First-principles data

ScCuSn (space group P6_3mc, #186) | PET-MAD-S 1.6 (machine-learned potential) | average volume per atom: 19 Å^3/atom
Al3BN4 (space group R3m, #160) | GGA-PBEsol | average volume per atom: 9 Å^3/atom
TiSn3O8 (space group Immm, #71) | MS-B86bl | average volume per atom: 12 Å^3/atom
ZnHfN2 (space group P3m1, #156), 15 GPa | r²SCAN | average volume per atom: 11 Å^3/atom